Simulation summary

formula; space group; system; theory; result
monoclinic KSbS2; C2/c; (001) surface plane, thickness t = 11.7 Å; r2SCAN; "average distance from each atom to its closest neighbor 2.608 Å; film thickness t from the outermost nuclear positions 9.161 Å; minimum nearest-neighbour distance 2.350 Å"
YRh2Si2; I4/mmm; (100) surface, 4.0 Å film; r2SCAN; "average distance from each atom to its closest neighbor 2.434 Å; film thickness t from the outermost nuclear positions 2.269 Å; minimum nearest-neighbour distance 2.325 Å"
rhombohedral ordered PbSe0.5Te0.5; R-3m; (11-20) surface plane, thickness t = 6.8 Å; PBE; "average distance from each atom to its closest neighbor 3.081 Å; film thickness t from the outermost nuclear positions 4.650 Å; minimum nearest-neighbour distance 3.020 Å"
InGaAlAs3; Imm2; (100) surface, 6.2 Å film; PBEsol; "average distance from each atom to its closest neighbor 2.493 Å; film thickness t from the outermost nuclear positions 4.732 Å; minimum nearest-neighbour distance 2.455 Å"
hexagonal CuCaP; P6_3/mmc; (11-20) surface plane, thickness t = 8.0 Å; PBEsol; "average distance from each atom to its closest neighbor 2.431 Å; film thickness t from the outermost nuclear positions 5.964 Å; minimum nearest-neighbour distance 2.203 Å"
trigonal ordered In0.5Ga0.5Se; P3m1; isolated sheet, 2L; r2SCAN+D3(BJ); "average distance from each atom to its closest neighbor 2.555 Å; thickness t measured between outermost atomic centres 13.32 Å; mean interlayer spacing ⟨d⟩ 8.248 Å"
monoclinic Sn2TiS4Se2; C2/m; isolated sheet, thickness 1 layer; PBE+D3(BJ); "average distance from each atom to its closest neighbor 2.535 Å; thickness t measured between outermost atomic centres 3.212 Å; a 3.597 Å; cell parameter along the b axis 19.05 Å"
orthorhombic nickel monogermanide; Pnma; (010) surface plane, thickness t = 3.5 Å; PBE; "average distance from each atom to its closest neighbor 2.390 Å; film thickness t from the outermost nuclear positions 2.651 Å; minimum nearest-neighbour distance 2.390 Å"
orthorhombic PdPtSi2; Pmc2_1; (010) surface plane, thickness t = 18.2 Å; PBE; "average distance from each atom to its closest neighbor 2.426 Å; film thickness t from the outermost nuclear positions 17.01 Å; minimum nearest-neighbour distance 2.384 Å"
CrB-type nickel monoboride; -; (001) surface plane, thickness t = 10.4 Å; PBE; "average distance from each atom to its closest neighbor 1.939 Å; film thickness t from the outermost nuclear positions 8.826 Å; minimum nearest-neighbour distance 1.779 Å"
VSe (vanadium(II) selenide); -; slab model of the (11-20) surface, ~7 Å thick, outermost Se replaced by P; PBEsol; "average distance from each atom to its closest neighbor 2.364 Å; thickness t measured between outermost atomic centres 6.599 Å; distance from a substituent to the closest unsubstituted atom of the slab 2.328 Å"
rhombohedral ZnCdMg2S4; R-3m; (11-20) surface plane, thickness t = 3.7 Å; PBEsol; "average distance from each atom to its closest neighbor 2.341 Å; film thickness t from the outermost nuclear positions 3.089 Å; minimum nearest-neighbour distance 2.107 Å"